DFT results

We ran PBE on ordered Al0.75In0.25N [Pmmm, no. 47] and found that its frequency of the highest optical mode at Γ in the computed cell is 712.2 cm-1.

When WTeMo2O12 [P4, no. 75] is calculated with r²SCAN, the frequency of the highest optical mode at Γ in the computed cell is 1071 cm-1.

When an isolated sheet of GaS (gallium(II) sulfide) is calculated with PBE, the frequency of the highest optical mode at Γ in the computed cell is 357.7 cm-1.

When zinc-blende Si0.5Ge0.5 is calculated with PBEsol, the frequency of the highest optical mode at Γ in the computed cell is 409.3 cm-1.

We ran PET-MAD-S 1.6+D3(BJ) (machine-learned potential) on GaIn2AlAs4 [P-42m, no. 111] and found that its frequency of the highest optical mode at Γ in the computed cell is 340.3 cm-1 and its ΔE_mix vs. P-43m In3GaAs4 and P-43m Al3GaAs4 is 9.046 meV/atom.

When In6Al2Te7S [Amm2] is calculated with MACE-MPA-0 (machine-learned potential), the frequency of the highest optical mode at Γ in the computed cell is 326.5 cm-1.

When GeSe2 [P3121] is calculated with PBEsol, the frequency of the highest optical mode at Γ in the computed cell is 276.6 cm-1.

When ordered Na0.75Li0.25F [Pm-3m, no. 221] is calculated with PBEsol, the frequency of the highest optical mode at Γ in the computed cell is 331.0 cm-1.